Within DFT-r2SCAN, La$_3$YO$_6$ in P$\bar{6}$m2 is found to have a lattice constant a of 6.253 Å and a lattice constant c of 6.443 Å.
Within PBEsol+D3(BJ)-ATM, a neutral missing S atom in UPS in P4/nmm (24-atom cell, from the pure elements) (remark: doubtful: it includes the strain energy of another functional's geometry) is found to have a formation energy of 4.90 eV.
Within MS1, a Pt-for-Au substitution (9-fold site) in BaAu$_3$Si in I4mm (1 in 15) (remark: doubtful: it includes the strain energy of another functional's geometry) is found to have a substitution energy of -0.05 eV.
Within DFT-HSE06, a Cd-for-Mo substitution in β-Mn-type Mo$_3$Al$_2$C (1 in 12) (remark: doubtful: it includes the strain energy of another functional's geometry) is found to have a substitution energy of 2.15 eV.
Within rVV10, PtTeSe4 in C2/m is found to have a lattice constant a of 12.47 Å, a lattice constant b of 3.905 Å, a lattice constant c of 7.088 Å, a density of 7.187 g/cm³, a mean distance to the nearest neighbour of 2.656 Å and a β of the conventional cell of 121.3 °.
Within DFT-r2SCAN, NiCuAl (110) in I4mm (6.2 Å film) is found to have a surface energy of 1.61 J/m2.
Within DFT-PBEsol, the neutral Se self-interstitial in PtNi$_5$Se$_8$ in I$\bar{4}$m2 (28-atom cell) is found to have a density of states within about 0.4 eV of the Fermi level of 0.627 states/eV per atom.
Rh$_2$Sn (001) in Pnma (4.0 Å film) was studied in SOGGA (remark: doubtful: it includes the strain energy of another functional's geometry), where its surface energy equals 1.97 J/m2.
Within DFT-r2SCAN, Sn$_2$SiGe$_5$C$_2$ in Cm is found to have a density of 5.528 g/cm³, a mean distance to the nearest neighbour of 2.211 Å, a lattice constant a of 12.52 Å, a lattice constant b of 3.777 Å, a lattice constant c of 9.469 Å and a β of the conventional cell of 118.8 °.
When undoped Cu2ZnSiSe4 (wurtz-stannite, Pmn21) is measured, the band gap is 2.15 eV (indirect, E perpendicular to c, extrapolated to 0 K). An As-for-Zn substitution in wurtzstannite copper zinc silicon selenide (1 in 4) was studied in DFT-HSE06, where its calculated widest gap near the Fermi level equals 1.056 eV, its calculated gap between filled and empty levels equals 1.056 eV, its net spin moment of the cell equals 1 μB and its largest spin moment on one atom equals 0.395 μB.
Within DFT-HSE06, a Bi-for-Te substitution (site 2 of 5) in In$_7$Te$_{10}$ in R32 (1 in 20) is found to have a calculated widest gap near the Fermi level of 1.229 eV and a calculated gap between filled and empty levels of 0.000 eV.
Within HISS, ScRhAu$_2$ in P4/mmm is found to have a density of states within about 0.4 eV of the Fermi level of 0.127 states/eV per atom.
Within DFT-r2SCAN, a Hg-for-Al substitution (next to 8 Al, 3 Mo and 1 W) in WMo$_2$Al$_8$ in C2/m (1 in 24) is found to have a density of states within about 0.4 eV of the Fermi level of 0.257 states/eV per atom.
Within SOGGA, K$_2$MgH$_3$F (100) in Immm (9.9 Å film) is found to have an electron affinity of 0.93 eV.
The (100) surface of AgCuNiSn in Ama2 (8.7 Å film) was studied in DFT-HSE06, where its calculated band gap equals 0.00 eV.
Within DFT-r2SCAN, neutral H at an interstitial site in PbAl$_2$TiO$_6$ in C2/c (40-atom cell) is found to have a net spin moment of the cell of 1 μB and a largest spin moment on one atom of 0.161 μB.
Within DFT (LDA), ZrCr$_2$Al$_4$ in I4/mmm is found to have a calculated band gap of 0.00 eV.
Within PET-MAD-S 1.6 (machine-learned potential), a neutral Ag vacancy in Ca4PdAu2Ag in R-3m (32-atom cell, from the pure elements) is found to have a formation energy of 0.44 eV.
Ta$_8$Ni (110) in I4/mmm (13.5 Å film) was studied in SevenNet-l3i5 (machine-learned potential), where its surface energy equals 2.06 J/m2.
Ca$_2$PtCuAl$_4$ in Pm was studied in DFT-HSE06, where its density of states within about 0.4 eV of the Fermi level equals 0.317 states/eV per atom.
Within MACE-MPA-0 (machine-learned potential), a Sn-for-Ga substitution (9-fold site) in SrAu$_6$Ga$_4$ in P$\bar{6}$m2 (1 in 12) is found to have a substitution energy of 0.33 eV.
Within DD-RSH-CAM, a neutral V(N) center (site 3 of 3) in PbN3Cl in P2_1/m, monoclinic (simulation box of 40 atoms) is found to have a calculated widest gap near the Fermi level of 2.666 eV, a calculated gap between filled and empty levels of 1.668 eV, a net spin moment of the cell of 1 μB and a largest spin moment on one atom of 0.196 μB.
A Hf-for-Sb substitution in Rb$_3$SbF$_6$ in R3 (1 in 4) was studied in DFT-HSE06, where its calculated widest gap near the Fermi level equals 5.250 eV, its calculated gap between filled and empty levels equals 0.000 eV and its largest spin moment on one atom equals 0.103 μB.
Y$_5$Ru$_4$Ni (110) in P4/mmm (7.1 Å film) was studied in HISS (remark: doubtful: it includes the strain energy of another functional's geometry), where its surface energy equals 1.83 J/m2.
Hf$_2$MoPd (110) in P4/mmm (4.7 Å film) was studied in MS1 (remark: doubtful: it includes the strain energy of another functional's geometry), where its surface energy equals 2.06 J/m2.
Within HISS, Mg$_3$RhCu$_2$In$_3$ in P$\bar{6}$2m (remark: doubtful) is found to have a density of states within about 0.2 eV of the Fermi level of 0.313 states/eV per atom.
Within BEEF-vdW, HfPd4Al3 in R-3m is found to have a density of states within about 0.4 eV of the Fermi level of 0.466 states/eV per atom.
HgZnSSe (110) in P222$_1$ (16.3 Å film) was studied in WC, where its electron affinity equals 4.73 eV.
Within DFT-r2SCAN, Sc substituting for Ti in tetragonal SrTiO3 in I4/mcm (1 in 8) is found to have a substitution energy of 1.94 eV.
Within DFT-r2SCAN, Tl substituting for Cd in Ag2CdSiS4 in Pmn21 (1 in 4) is found to have a net spin moment of the cell of 1 μB and a largest spin moment on one atom of 0.182 μB.
Within DFT-r2SCAN, YbPdPb (10$\bar{1}$0) in P$\bar{6}$2m (6.8 Å film) is found to have a surface energy of 1.01 J/m2.
CaAgGe$_2$ (010) in P2$_1$/m (8.5 Å film) was studied in r²SCAN+SOC, where its work function equals 4.04 eV.